DFT results

With r2SCAN on HSE06 geometries, we obtain for a Ti–Sc defect pair (Ti_Mg–Sc_Mg) in periclase (MgO) (charge +1, spin 1, about C2v symmetry, nucleus: Sc with 6 O at 2.10 to 2.13 Å, part of the defect, 2.88 Å from the atom with the most spin) (remark: not checked against measurements) a quadrupole coupling eQVzz/h of ⁴⁵Sc of -2.79 MHz.
With DD-PBE0 on HSE06 geometries, we obtain for Fe on Ga's site next to Sc on Ga's site in wurtzite GaN (P63mc) (charge +1, spin 2, about C1 symmetry, nucleus: Sc with 4 N at 2.04 to 2.13 Å, part of the defect, 3.2 Å from the atom with the most spin) (remark: not checked against measurements) a quadrupole coupling eQVzz/h of ⁴⁵Sc of -7.78 MHz.
Calculations on Sc on Hf's site next to Ta on Hf's site in monoclinic HfO2 (P21/c) (charge -1, spin 1/2, about C1 symmetry, nucleus: Sc with 7 O at 2.06 to 2.34 Å, part of the defect, 3.25 Å from the atom with the most spin) with r2SCAN on HSE06 geometries (remark: not checked against measurements) yield a quadrupole coupling eQVzz/h of ⁴⁵Sc of -8.47 MHz.